| Crystal | Space group | Method | Result |
|---|---|---|---|
| palladium silicide (Pd2Si) | P-62m | DFT-r2SCAN | ρλ along the worst axis 22.0 ×10⁻¹⁶ Ω m² |
| magnesium titanium vanadium sulfide (Mg2Ti3VS8) | Cm | DFT-r2SCAN | ρλ along the worst axis 367 ×10⁻¹⁶ Ω m²; transport spin polarization 100 % |
| Ti6Al7 intermetallic | R-3m | DFT-r2SCAN | ρλ along the worst axis 66.5 ×10⁻¹⁶ Ω m² |
| Y3Ni8Cu intermetallic | R3m | DFT-r2SCAN | ρλ along the worst axis 20.2 ×10⁻¹⁶ Ω m²; transport spin polarization -9 % |
| HfRhZn3 | P21/m | DFT-r2SCAN | ρλ along the worst axis 36.2 ×10⁻¹⁶ Ω m² |
| lanthanum magnesium copper silicide (LaMgCuSi2) | I-4m2 | DFT-r2SCAN | ρλ along the worst axis 29.6 ×10⁻¹⁶ Ω m² |
| Ca2Ir4InSn3 | P-4m2 | DFT-r2SCAN | ρλ along the worst axis 33.0 ×10⁻¹⁶ Ω m² |
| TiV2Mn3 intermetallic | P4/mmm | DFT-r2SCAN | ρλ along the worst axis 15.3 ×10⁻¹⁶ Ω m²; transport spin polarization -1 % |